Simulation summary

AK13 predicts that Ca2CdO3 in P-3m1 has a mean electronic relative permittivity of 3.788, a long-wavelength refractive index (mean over directions) of 1.946 and a birefringence (extraordinary less ordinary index) of -0.031. vdW-DF3-opt2 gives WTiGe2 in P-6m2 a density of states within about 0.2 eV of the Fermi level of 0.538 states/eV per atom and a mean Fermi velocity of 4.142 10⁵ m/s. DFT-r2SCAN predicts that RhNi2Al3 in P-3m1 has a resistivity from phonons at 300 K (in the basal plane) of 10.86 μΩ cm, a resistivity from phonons at 300 K (along c) of 10.37 μΩ cm, an electron-phonon coupling constant λ of 0.436 and an electrons' mean free path at 300 K of 12.24 nm. DFT-r2SCAN predicts that HfTiMoCo in P4mm has a net moment of 0.1 μB/atom. vdW-DF3-opt2 gives Na5NCl2 in R-3m a volume of 21 Å³/atom. DFT-PBEsol predicts that Ti2MoAl in P4/mmm has an elastic constant C13 of 99.52 GPa, an elastic constant C33 of 214.1 GPa, an elastic constant C44 of 54.93 GPa, a Poisson's ratio (Hill average) of 0.309, a longitudinal speed of sound in a polycrystal of 6.320 km/s and a transverse speed of sound in a polycrystal of 3.320 km/s. DFT-HSE06 gives Na2Bi2O2SSe in P4mm (+0.75% uniaxial strain along [001]) a calculated band gap of 1.6 eV. PET-MAD-S 1.6 (machine-learned potential) predicts that LuIn2S4 in Imma has a shear modulus (Hill average) of 14.55 GPa, a Young's modulus (Hill average) of 40.38 GPa, a highest zone-centre vibration of the computed cell of 295.7 cm⁻¹, a Poisson's ratio (Hill average) of 0.388, a longitudinal speed of sound in a polycrystal of 3.929 km/s and a transverse speed of sound in a polycrystal of 1.684 km/s. rigid-ion Morse (force field) gives BaZnO2 (barium zincate) in P3121 (-3.6% [0001] uniaxial strain, lateral dimensions fixed) an energy relative to the unstrained cell of 6.836 meV/atom and a uniaxial stress, positive in tension of -3.607 GPa. r²SCAN+SOC predicts that La3Ga2 in I4/mmm has a density of states within about 0.2 eV of the Fermi level of 1.082 states/eV per atom. DFT-r2SCAN predicts that CaV2O6 in C2/m (-1% uniaxial strain along [001]) (remark: doubtful: two programs disagree under PBEsol) has a volume of 14 Å³/atom. DFT-HSE06 predicts that La4AlGa3 in Cm (+1% (001) biaxial strain) has a volume of 29 Å³/atom. DFT-PBEsol gives CrTiTaC3 in Imm2 (remark: doubtful: it relaxed to a cell whose proportions differ from the given one's by over 8%) a net moment of 0.2 μB/atom. TM predicts that Mg3Hf2Ru in P4/mmm has an energy of formation of -0.1 eV/atom. As measured, CuAlS2 (chalcopyrite, I-42d) has a band gap of 3.5 eV (298 K). TASK predicts that CuAlS2 (copper aluminum sulfide) in C2 has a calculated band gap of 2.7 eV. RPA@r²SCAN predicts that MgGeN2 in R3m has an energy of formation of -0.5 eV/atom.